Simulation summary

H/InP(110) with 12.2 H atoms nm⁻² adsorbed on the originally clean surface, reaction H(g) → H(surface), cell area 1.47 nm² by RPBE//r2SCAN+rVV10 (remark: r2SCAN+rVV10 missed its lab check on metals; a rebuilt layer, which a real surface needn't reach) -> mean reaction energy between zero coverage and this coverage -2.23 eV
rearranged form of amorphous Si3N4 with F and NH, after replacing 0.9 N per nm² by 3 F each, reaction N(surface) + 3/2 F2(g) → 3 F(surface) + 1/2 N2(g), cell area 1.16 nm² by RPBE//r2SCAN+rVV10 (remark: not checked against measurements; its edge-sharing tetrahedra may be unusually reactive; one patch of a glass that a learned potential made) -> mean reaction energy between zero coverage and this coverage -11.18 eV
initially bare Al(111), after adsorbing 21.8 O per nm², reaction 1/2 O2(g) → O(surface), 0.83 nm² cell by RPBE//r2SCAN+rVV10 (remark: r2SCAN+rVV10 missed its lab check; a rebuilt layer, which a real surface needn't reach) -> mean reaction energy between zero coverage and this coverage -4.29 eV, incremental reaction energy, averaged from 14.5 per nm² up to this coverage -4.35 eV
(100)-(2×1) Si0.5Ge0.5 with a single H on each dimer atom, after trading 0.8 H per nm² for F, reaction H(surface) + 1/2 F2(g) → F(surface) + 1/2 H2(g), cell area 1.23 nm² by HSE06//r2SCAN+rVV10 (remark: r2SCAN+rVV10 missed its lab check on metals; one random arrangement of the alloy) -> mean reaction energy between zero coverage and this coverage -3.75 eV
F-adsorbed W(110) (θ = 3.5 F/nm², initially adsorbate-free surface), reaction 1/2 F2(g) → F(surface), cell area 0.85 nm² by RPBE//r2SCAN+rVV10 (remark: r2SCAN+rVV10 missed its lab check) -> mean reaction energy between zero coverage and this coverage -3.54 eV, incremental reaction energy, averaged from 1.2 per nm² up to this coverage -3.55 eV
m-ZrO2(-111) with 4.5 bridging OH nm⁻², after Cl substitution of 4.5 OH nm⁻², reaction OH(surface) + 1/2 Cl2(g) → Cl(surface) + 1/2 O2(g) + 1/2 H2(g), cell area 1.33 nm² by HSE06//r2SCAN+rVV10 (remark: not checked against measurements) -> mean reaction energy between zero coverage and this coverage 1.28 eV
initially clean, siloxane-capped alpha-quartz SiO2(0001) after adsorption of 2.8 × 10¹⁴ HCl molecules/cm², reaction HCl(g) → HCl(surface, split or whole), cell area 1.44 nm² by RPBE//r2SCAN+rVV10 (remark: not checked against measurements; a rebuilt layer, which a real surface needn't reach) -> mean reaction energy between zero coverage and this coverage -0.51 eV, incremental reaction energy, averaged from 1.4 per nm² up to this coverage -0.35 eV
N/RuAl(110) with 4.0 N atoms nm⁻² adsorbed on the originally clean surface, reaction NH3(g) → N(surface) + 3/2 H2(g), cell area 1.00 nm² by r2SCAN+rVV10 (remark: this method missed its lab check; r2SCAN+rVV10's magnetism here may be an artefact) -> mean reaction energy between zero coverage and this coverage 0.08 eV
initially bare AlN(10-10), after adsorbing 9.7 HCl per nm², reaction HCl(g) → HCl(surface, split or whole), 0.93 nm² cell by RPA@PBEsol//r2SCAN+rVV10 (remark: not checked against measurements; a rebuilt layer, which a real surface needn't reach) -> mean reaction energy between zero coverage and this coverage -2.13 eV
Br/TiN(100) with 5.6 Br atoms nm⁻² adsorbed on the originally clean surface, reaction HBr(g) → Br(surface) + 1/2 H2(g), cell area 0.71 nm² by RPBE//r2SCAN+rVV10 (remark: not checked against measurements) -> mean reaction energy between zero coverage and this coverage -1.12 eV
Si(111), with one H on each top Si atom, after adsorbing 2.6 HCl per nm², reaction HCl(g) → HCl(surface, split or whole), 1.15 nm² cell by RPA@PBEsol//r2SCAN+rVV10 (remark: r2SCAN+rVV10 missed its lab check on metals; a rebuilt layer, which a real surface needn't reach) -> mean reaction energy between zero coverage and this coverage -0.45 eV
initially bare anatase TiO2(101), after replacing 5.2 O per nm² by 2 Cl each, reaction O(surface) + Cl2(g) → 2 Cl(surface) + 1/2 O2(g), 1.16 nm² cell by rev-vdW-DF2//r2SCAN+rVV10 (remark: not checked against measurements) -> mean reaction energy between zero coverage and this coverage 0.10 eV
initially bare Ge(100), with buckled dimers (p(2×2)), after adsorbing 6.3 F per nm², reaction HF(g) → F(surface) + 1/2 H2(g), 1.28 nm² cell by HSE06//r2SCAN+rVV10 (remark: r2SCAN+rVV10 missed its lab check on metals) -> mean reaction energy between zero coverage and this coverage -0.73 eV
rearranged form of bare C54-TiSi2(001), after adsorbing 11.5 H per nm², reaction 1/2 H2(g) → H(surface), cell area 1.57 nm² by RPBE//r2SCAN+rVV10 (remark: not checked against measurements; a rebuilt layer, which a real surface needn't reach) -> mean reaction energy between zero coverage and this coverage -0.01 eV, incremental reaction energy, averaged from 7.7 per nm² up to this coverage 0.05 eV
Cl-substituted 4H-SiC(0001):OH (initially one OH per top-layer Si, 3.1 OH nm⁻² replaced), reaction OH(surface) + 1/2 Cl2(g) → Cl(surface) + 1/2 O2(g) + 1/2 H2(g), cell area 0.98 nm² by rev-vdW-DF2//r2SCAN+rVV10 (remark: r2SCAN+rVV10 missed its lab check on metals; on the hexagonally stacked one of this polytype's two terraces; the starting surface has a lower form) -> mean reaction energy between zero coverage and this coverage 1.96 eV
hydroxylated bixbyite In2O3 (111) surface, bridging OH density 3.4 nm⁻², following replacement of 1.1 OH nm⁻² by F, reaction OH(surface) + HF(g) → F(surface) + H2O(g), cell area 1.78 nm² by rev-vdW-DF2//r2SCAN+rVV10 (remark: not checked against measurements) -> mean reaction energy between zero coverage and this coverage -0.37 eV, incremental reaction energy, averaged from 0.6 per nm² up to this coverage -0.36 eV
initially bare Cu(110), after adsorbing 16.7 Cl per nm², reaction 1/2 Cl2(g) → Cl(surface), 0.72 nm² cell by RPBE//r2SCAN+rVV10 (remark: r2SCAN+rVV10 missed its lab check; a rebuilt layer, which a real surface needn't reach) -> mean reaction energy between zero coverage and this coverage -1.12 eV, incremental reaction energy, averaged from 11.2 per nm² up to this coverage -0.99 eV
hydroxylated rutile SnO2(110), with 4.7 terminal OH and 4.7 bridging OH per nm², after replacing 2.3 OH per nm² by F, reaction OH(surface) + HF(g) → F(surface) + H2O(g), cell area 1.29 nm² by r2SCAN+rVV10 (remark: not checked against measurements; sensitive to the slab's thickness) -> mean reaction energy between zero coverage and this coverage -0.23 eV, incremental reaction energy, averaged from 0.8 per nm² up to this coverage -0.23 eV
S-adsorbed Ni(111) (θ = 9.6 S/nm², initially adsorbate-free surface), reaction H2S(g) → S(surface) + H2(g), cell area 0.62 nm² by r2SCAN+rVV10 (remark: this method missed its lab check; a rebuilt layer, which a real surface needn't reach; its electronic state is in doubt) -> mean reaction energy between zero coverage and this coverage -1.47 eV
HF-treated Al2O3(0001) (alpha phase, bare before treatment, 7.3 molecules adsorbed per nm²), reaction HF(g) → HF(surface, split or whole), cell area 1.37 nm² by rev-vdW-DF2//r2SCAN+rVV10 (remark: not checked against measurements; a rebuilt layer, which a real surface needn't reach) -> mean reaction energy between zero coverage and this coverage -1.93 eV, incremental reaction energy, averaged from 5.1 per nm² up to this coverage -1.38 eV
HCl-adsorbed β-Ga2O3(010) (rearranged, initially clean, 0.7 molecules/nm²), reaction HCl(g) → HCl(surface, split or whole), cell area 1.37 nm² by rev-vdW-DF2//r2SCAN+rVV10 (remark: not checked against measurements; a rebuilt layer, which a real surface needn't reach) -> mean reaction energy between zero coverage and this coverage -2.06 eV
OH-terminated a-InGaZnO4 (rearranged) after substitution of Cl for 5.2 OH per nm², reaction OH(surface) + 1/2 Cl2(g) → Cl(surface) + 1/2 O2(g) + 1/2 H2(g), cell area 1.16 nm² by rev-vdW-DF2//r2SCAN+rVV10 (remark: not checked against measurements; a rebuilt layer, which a real surface needn't reach; one patch of a glass that a learned potential made) -> mean reaction energy between zero coverage and this coverage 1.08 eV
F-substituted α-MoO3(010) (initially bare, 10.8 O replaced per nm², 2 F per replaced O), reaction O(surface) + F2(g) → 2 F(surface) + 1/2 O2(g), cell area 1.29 nm² by RPBE//r2SCAN+rVV10 (remark: not checked against measurements; a rebuilt layer, which a real surface needn't reach; the slab may be too thin) -> mean reaction energy between zero coverage and this coverage -3.51 eV
amorphous HfO2 with 6.7 OH per nm², after replacing 6.7 OH per nm² by F, reaction OH(surface) + 1/2 F2(g) → F(surface) + 1/2 O2(g) + 1/2 H2(g), 1.20 nm² cell by r2SCAN+rVV10 (remark: not checked against measurements; a rebuilt layer, which a real surface needn't reach; one patch of a glass that a learned potential made) -> mean reaction energy between zero coverage and this coverage -0.71 eV